Computed values

amorphous Si85Al15 oxynitride with 52% N; r²SCAN+rVV10 (remark: a learned potential made the glass); vibrational specific heat (harmonic, T = 500 K): 0.969 J/(g K); vibrational specific heat (harmonic, T = 600 K): 1.04 J/(g K)
amorphous Al2O3-SiO2-La2O3 (molar ratio 43.1:46.2:10.8); r²SCAN+rVV10 (remark: a learned potential made the glass); vibrational specific heat (harmonic, T = 100 K): 0.217 J/(g K); vibrational specific heat (harmonic, T = 150 K): 0.346 J/(g K); vibrational specific heat (harmonic, T = 200 K): 0.457 J/(g K); vibrational specific heat (harmonic, T = 250 K): 0.547 J/(g K); vibrational specific heat (harmonic, T = 300 K): 0.620 J/(g K); vibrational specific heat (harmonic, T = 400 K): 0.723 J/(g K)
amorphous Al2O3-P2O5 (molar ratio 71:29); r²SCAN+rVV10 (remark: a learned potential made the glass); vibrational specific heat (harmonic, T = 500 K): 0.985 J/(g K); vibrational specific heat (harmonic, T = 600 K): 1.04 J/(g K)
amorphous SiO2-Al2O3-TeO2 (molar ratio 30.2:11.7:58.1); r²SCAN+rVV10 (remark: a learned potential made the glass); vibrational specific heat (harmonic, T = 500 K): 0.561 J/(g K); vibrational specific heat (harmonic, T = 600 K): 0.586 J/(g K)
amorphous HfO1.11N0.6; r²SCAN+rVV10 (remark: a learned potential made the glass); vibrational specific heat (harmonic, T = 100 K): 0.110 J/(g K); vibrational specific heat (harmonic, T = 150 K): 0.159 J/(g K); vibrational specific heat (harmonic, T = 200 K): 0.198 J/(g K); vibrational specific heat (harmonic, T = 250 K): 0.228 J/(g K); vibrational specific heat (harmonic, T = 300 K): 0.250 J/(g K); vibrational specific heat (harmonic, T = 400 K): 0.278 J/(g K)
amorphous In2O3-Ga2O3-ZnO (31 mol% In2O3 and 27.8 mol% Ga2O3, balance ZnO); r²SCAN+rVV10 (remark: a learned potential made the glass); vibrational specific heat (harmonic, T = 500 K): 0.495 J/(g K); vibrational specific heat (harmonic, T = 600 K): 0.509 J/(g K)
amorphous Hf0.71Al0.29O0.76N0.73; r²SCAN+rVV10 (remark: a learned potential made the glass); vibrational specific heat (harmonic, T = 500 K): 0.346 J/(g K); vibrational specific heat (harmonic, T = 600 K): 0.360 J/(g K)
amorphous Si0.22C0.64H0.14 (density 2.324 g/cm³); r²SCAN+rVV10 (remark: a learned potential made the glass); vibrational specific heat (harmonic, T = 100 K): 0.193 J/(g K); vibrational specific heat (harmonic, T = 150 K): 0.359 J/(g K); vibrational specific heat (harmonic, T = 200 K): 0.520 J/(g K); vibrational specific heat (harmonic, T = 250 K): 0.667 J/(g K); vibrational specific heat (harmonic, T = 300 K): 0.799 J/(g K); vibrational specific heat (harmonic, T = 400 K): 1.02 J/(g K)